According to Boltzmann equation in r2SCAN+U, Tl2Cu3(SeO3)6 (P-1) (remark: without scattering by spins) has a r2SCAN+U Boltzmann-transport phonon thermal conductivity anisotropy factor (highest/lowest direction) at T = 300 K of 2.46, a lattice thermal conductivity along the least conductive direction at 300 K (BTE, r2SCAN+U) of 0.85 W/mK and an average lattice thermal conductivity at 300 K (r2SCAN+U) of 1.34 W/mK.
At the Boltzmann equation in r2SCAN+U level, CuTi2O2(PO4)2 (P21/c) (remark: without scattering by spins) shows a r2SCAN+U Boltzmann-transport phonon thermal conductivity anisotropy factor (highest/lowest direction) at T = 300 K of 1.26, a lattice thermal conductivity along the least conductive direction at 300 K (BTE, r2SCAN+U) of 3.17 W/mK, an average lattice thermal conductivity at 300 K from the Boltzmann transport equation with r2SCAN+U of 3.64 W/mK and an average lattice thermal conductivity at 300 K for a grain size of 50 nm (r2SCAN+U) of 2.7 W/mK.
At the Boltzmann equation in r2SCAN+U level, Ti2V4O9 (P-3c1) (remark: without scattering by spins) shows a r2SCAN+U Boltzmann-transport phonon thermal conductivity anisotropy factor (highest/lowest direction) at T = 300 K of 1.09, a lattice thermal conductivity along the least conductive direction at 300 K (BTE, r2SCAN+U) of 14.14 W/mK and an average lattice thermal conductivity at 300 K (r2SCAN+U) of 15.0 W/mK.
At the Boltzmann equation in r2SCAN+U level, orthorhombic MgFeGaO4 (#74) (remark: without scattering by spins) shows a r2SCAN+U Boltzmann-transport phonon thermal conductivity anisotropy factor (highest/lowest direction) at T = 300 K of 1.04, a lattice thermal conductivity along the least conductive direction at 300 K (BTE, r2SCAN+U) of 20.69 W/mK and an average lattice thermal conductivity at 300 K (r2SCAN+U) of 21.05 W/mK.
At the Boltzmann equation in r2SCAN+U level, triclinic Li4V3OF11 (#1) (remark: without scattering by spins) shows a r2SCAN+U Boltzmann-transport phonon thermal conductivity anisotropy factor (highest/lowest direction) at T = 300 K of 1.33, a lattice thermal conductivity along the least conductive direction at 300 K (BTE, r2SCAN+U) of 1.78 W/mK and an average lattice thermal conductivity at 300 K (r2SCAN+U) of 2.11 W/mK.
According to Boltzmann equation in r2SCAN+U, orthorhombic Sr4Mn3O10 (#64) (remark: without scattering by spins) has a r2SCAN+U Boltzmann-transport phonon thermal conductivity anisotropy factor (highest/lowest direction) at T = 300 K of 1.96, a lowest directional κL at 300 K (r²SCAN+U) of 1.35 W/mK and an average lattice thermal conductivity at 300 K from the Boltzmann transport equation with r2SCAN+U of 2.00 W/mK.
At the Boltzmann equation in r2SCAN+U level, triclinic MgV2(AsO4)2F2 (#1) (remark: without scattering by spins) shows a r2SCAN+U Boltzmann-transport phonon thermal conductivity anisotropy factor (highest/lowest direction) at T = 300 K of 1.35, a lattice thermal conductivity along the least conductive direction at 300 K (BTE, r2SCAN+U) of 1.66 W/mK and an average lattice thermal conductivity at 300 K (r2SCAN+U) of 2.02 W/mK.
According to Boltzmann equation in r2SCAN+U, rhombohedral Mn2FeCr3O8 (#166) (remark: without scattering by spins) has a r2SCAN+U Boltzmann-transport phonon thermal conductivity anisotropy factor (highest/lowest direction) at T = 300 K of 1.00, a lattice thermal conductivity along the least conductive direction at 300 K (BTE, r2SCAN+U) of 26.15 W/mK and an average lattice thermal conductivity at 300 K (r2SCAN+U) of 26.16 W/mK.
At the Boltzmann equation in r2SCAN+U level, orthorhombic CaCu2O3 (#65) (remark: without scattering by spins) shows a r2SCAN+U Boltzmann-transport phonon thermal conductivity anisotropy factor (highest/lowest direction) at T = 300 K of 2.07, a lattice thermal conductivity along the least conductive direction at 300 K (BTE, r2SCAN+U) of 4.48 W/mK and an average lattice thermal conductivity at 300 K (r2SCAN+U) of 6.92 W/mK.
According to Boltzmann equation in r2SCAN+U, La5Mo2O12 (C2) (remark: without scattering by spins) has a r2SCAN+U Boltzmann-transport phonon thermal conductivity anisotropy factor (highest/lowest direction) at T = 300 K of 1.30, a lattice thermal conductivity along the least conductive direction at 300 K (BTE, r2SCAN+U) of 3.75 W/mK, an average lattice thermal conductivity at 300 K from the Boltzmann transport equation with r2SCAN+U of 4.23 W/mK and an average lattice thermal conductivity at 300 K for a grain size of 50 nm (r2SCAN+U) of 2.4 W/mK.
According to Boltzmann equation in r2SCAN+U, Cu5O2(AsO4)2 (P-1) (remark: without scattering by spins) has a r2SCAN+U Boltzmann-transport phonon thermal conductivity anisotropy factor (highest/lowest direction) at T = 300 K of 2.00, a lattice thermal conductivity along the least conductive direction at 300 K (BTE, r2SCAN+U) of 1.31 W/mK, an average lattice thermal conductivity at 300 K from the Boltzmann transport equation with r2SCAN+U of 1.88 W/mK and an average lattice thermal conductivity at 300 K for a grain size of 50 nm (r2SCAN+U) of 1.5 W/mK.
At the Boltzmann equation in r2SCAN+U level, MgFeTi(PO4)3 (R3c) (remark: without scattering by spins) shows a r2SCAN+U Boltzmann-transport phonon thermal conductivity anisotropy factor (highest/lowest direction) at T = 300 K of 1.10, a lattice thermal conductivity along the least conductive direction at 300 K (BTE, r2SCAN+U) of 3.14 W/mK and an average lattice thermal conductivity at 300 K (r2SCAN+U) of 3.36 W/mK.
According to Boltzmann equation in r2SCAN+U, SrV2O5 (Pmmn) (remark: without scattering by spins) has a r2SCAN+U Boltzmann-transport phonon thermal conductivity anisotropy factor (highest/lowest direction) at T = 300 K of 2.20, a lattice thermal conductivity along the least conductive direction at 300 K (BTE, r2SCAN+U) of 4.58 W/mK, an average lattice thermal conductivity at 300 K from the Boltzmann transport equation with r2SCAN+U of 7.25 W/mK and an average lattice thermal conductivity at 300 K for a grain size of 50 nm (r2SCAN+U) of 4.3 W/mK.
According to Boltzmann equation in r2SCAN+U, trigonal Ni4Ta2O9 (#165) (remark: without scattering by spins) has a r2SCAN+U Boltzmann-transport phonon thermal conductivity anisotropy factor (highest/lowest direction) at T = 300 K of 1.01, a lattice thermal conductivity along the least conductive direction at 300 K (BTE, r2SCAN+U) of 8.11 W/mK and an average lattice thermal conductivity at 300 K (r2SCAN+U) of 8.20 W/mK.
At the Boltzmann equation in r2SCAN+U level, spiroffite (Mn2Te3O8) (remark: without scattering by spins) shows a r2SCAN+U Boltzmann-transport phonon thermal conductivity anisotropy factor (highest/lowest direction) at T = 300 K of 1.56, a lattice thermal conductivity along the least conductive direction at 300 K (BTE, r2SCAN+U) of 1.55 W/mK and an average lattice thermal conductivity at 300 K (r2SCAN+U) of 1.90 W/mK.
At the Boltzmann equation in r2SCAN+U level, CoSn(BO3)2 (R-3) (remark: without scattering by spins) shows a r2SCAN+U Boltzmann-transport phonon thermal conductivity anisotropy factor (highest/lowest direction) at T = 300 K of 1.31, a lattice thermal conductivity along the least conductive direction at 300 K (BTE, r2SCAN+U) of 12.53 W/mK and an average lattice thermal conductivity at 300 K (r2SCAN+U) of 15.13 W/mK.
At the Boltzmann equation in r2SCAN+U level, Li2VF4 (Imma) (remark: without scattering by spins) shows a r2SCAN+U Boltzmann-transport phonon thermal conductivity anisotropy factor (highest/lowest direction) at T = 300 K of 1.53, a lattice thermal conductivity along the least conductive direction at 300 K (BTE, r2SCAN+U) of 4.66 W/mK and an average lattice thermal conductivity at 300 K (r2SCAN+U) of 5.71 W/mK.
At the Boltzmann equation in r2SCAN+U level, monoclinic Mn5O8 (#12) (remark: without scattering by spins) shows a r2SCAN+U Boltzmann-transport phonon thermal conductivity anisotropy factor (highest/lowest direction) at T = 300 K of 1.72, a lowest directional κL at 300 K (r²SCAN+U) of 9.59 W/mK and an average lattice thermal conductivity at 300 K from the Boltzmann transport equation with r2SCAN+U of 13.73 W/mK.
According to Boltzmann equation in r2SCAN+U, InMoO4 (Cmmm) (remark: without scattering by spins) has a r2SCAN+U Boltzmann-transport phonon thermal conductivity anisotropy factor (highest/lowest direction) at T = 300 K of 2.87, a lattice thermal conductivity along the least conductive direction at 300 K (BTE, r2SCAN+U) of 9.74 W/mK and an average lattice thermal conductivity at 300 K (r2SCAN+U) of 17.3 W/mK.
According to Boltzmann equation in r2SCAN+U, cubic Mg3NiO4 (#221) (remark: without scattering by spins) has a r2SCAN+U Boltzmann-transport phonon thermal conductivity anisotropy factor (highest/lowest direction) at T = 300 K of 1.00, a lattice thermal conductivity along the least conductive direction at 300 K (BTE, r2SCAN+U) of 38.07 W/mK, an average lattice thermal conductivity at 300 K from the Boltzmann transport equation with r2SCAN+U of 38.07 W/mK and an average lattice thermal conductivity at 300 K for a grain size of 20 nm (r2SCAN+U) of 9.98 W/mK.
At the Boltzmann equation in r2SCAN+U level, orthorhombic BaCu3O4 (#65) (remark: without scattering by spins) shows a r2SCAN+U Boltzmann-transport phonon thermal conductivity anisotropy factor (highest/lowest direction) at T = 300 K of 2.50, a lattice thermal conductivity along the least conductive direction at 300 K (BTE, r2SCAN+U) of 2.82 W/mK, an average lattice thermal conductivity at 300 K from the Boltzmann transport equation with r2SCAN+U of 5.53 W/mK and an average lattice thermal conductivity at 300 K for a grain size of 50 nm (r2SCAN+U) of 3.9 W/mK.
At the Boltzmann equation in r2SCAN+U level, BaCu2O3 (Cmmm) (remark: without scattering by spins) shows a r2SCAN+U Boltzmann-transport phonon thermal conductivity anisotropy factor (highest/lowest direction) at T = 300 K of 2.46, a lattice thermal conductivity along the least conductive direction at 300 K (BTE, r2SCAN+U) of 3.73 W/mK and an average lattice thermal conductivity at 300 K (r2SCAN+U) of 6.77 W/mK.
At the Boltzmann equation in r2SCAN+U level, double perovskite La2NiTiO6 (remark: without scattering by spins) shows a r2SCAN+U Boltzmann-transport phonon thermal conductivity anisotropy factor (highest/lowest direction) at T = 300 K of 1.20, a lattice thermal conductivity along the least conductive direction at 300 K (BTE, r2SCAN+U) of 3.77 W/mK, an average lattice thermal conductivity at 300 K from the Boltzmann transport equation with r2SCAN+U of 4.23 W/mK and an average lattice thermal conductivity at 300 K for a grain size of 50 nm (r2SCAN+U) of 2.2 W/mK.
At the Boltzmann equation in r2SCAN+U level, YCrO3 (Pnma) (remark: without scattering by spins) shows a r2SCAN+U Boltzmann-transport phonon thermal conductivity anisotropy factor (highest/lowest direction) at T = 300 K of 1.02, a lattice thermal conductivity along the least conductive direction at 300 K (BTE, r2SCAN+U) of 9.49 W/mK and an average lattice thermal conductivity at 300 K (r2SCAN+U) of 9.58 W/mK.
According to Boltzmann equation in r2SCAN+U, Ca2CoTaO6 (P21/m) (remark: without scattering by spins) has a r2SCAN+U Boltzmann-transport phonon thermal conductivity anisotropy factor (highest/lowest direction) at T = 300 K of 1.30, a lattice thermal conductivity along the least conductive direction at 300 K (BTE, r2SCAN+U) of 3.56 W/mK and an average lattice thermal conductivity at 300 K (r2SCAN+U) of 3.99 W/mK.
At the Boltzmann equation in r2SCAN+U level, beta-FeSO4 (remark: without scattering by spins) shows a r2SCAN+U Boltzmann-transport phonon thermal conductivity anisotropy factor (highest/lowest direction) at T = 300 K of 1.25, a lattice thermal conductivity along the least conductive direction at 300 K (BTE, r2SCAN+U) of 2.32 W/mK and an average lattice thermal conductivity at 300 K (r2SCAN+U) of 2.51 W/mK.
According to Boltzmann equation in r2SCAN+U, monoclinic Sr2VCl6 (#14) (remark: without scattering by spins) has a r2SCAN+U Boltzmann-transport phonon thermal conductivity anisotropy factor (highest/lowest direction) at T = 300 K of 1.42, a lattice thermal conductivity along the least conductive direction at 300 K (BTE, r2SCAN+U) of 0.81 W/mK and an average lattice thermal conductivity at 300 K (r2SCAN+U) of 0.95 W/mK.
According to Boltzmann equation in r2SCAN+U, orthorhombic Cu2FeO4 (#74) (remark: without scattering by spins) has a r2SCAN+U Boltzmann-transport phonon thermal conductivity anisotropy factor (highest/lowest direction) at T = 300 K of 1.18, a lattice thermal conductivity along the least conductive direction at 300 K (BTE, r2SCAN+U) of 5.27 W/mK and an average lattice thermal conductivity at 300 K (r2SCAN+U) of 5.60 W/mK.
According to Boltzmann equation in r2SCAN+U, beta-CrO(OH) (#31) (remark: without scattering by spins) has a r2SCAN+U Boltzmann-transport phonon thermal conductivity anisotropy factor (highest/lowest direction) at T = 300 K of 1.58, a lattice thermal conductivity along the least conductive direction at 300 K (BTE, r2SCAN+U) of 40.38 W/mK, an average lattice thermal conductivity at 300 K from the Boltzmann transport equation with r2SCAN+U of 51.04 W/mK and an average lattice thermal conductivity at 300 K for a grain size of 50 nm (r2SCAN+U) of 19.3 W/mK.
According to Boltzmann equation in r2SCAN+U, monoclinic ZnNiGe2O6 (#15) (remark: without scattering by spins) has a r2SCAN+U Boltzmann-transport phonon thermal conductivity anisotropy factor (highest/lowest direction) at T = 300 K of 2.00, a lattice thermal conductivity along the least conductive direction at 300 K (BTE, r2SCAN+U) of 4.99 W/mK and an average lattice thermal conductivity at 300 K from the Boltzmann transport equation with r2SCAN+U of 6.98 W/mK.
At the Boltzmann equation in r2SCAN+U level, monoclinic Y2NiMnO6 (#14) (remark: without scattering by spins) shows a r2SCAN+U Boltzmann-transport phonon thermal conductivity anisotropy factor (highest/lowest direction) at T = 300 K of 1.15, a lattice thermal conductivity along the least conductive direction at 300 K (BTE, r2SCAN+U) of 7.15 W/mK and an average lattice thermal conductivity at 300 K from the Boltzmann transport equation with r2SCAN+U of 7.64 W/mK.
According to Boltzmann equation in r2SCAN+U, rhombohedral Mg2VSbO6 (#146) (remark: without scattering by spins) has a r2SCAN+U Boltzmann-transport phonon thermal conductivity anisotropy factor (highest/lowest direction) at T = 300 K of 1.02, a lattice thermal conductivity along the least conductive direction at 300 K (BTE, r2SCAN+U) of 12.89 W/mK and an average lattice thermal conductivity at 300 K (r2SCAN+U) of 12.99 W/mK.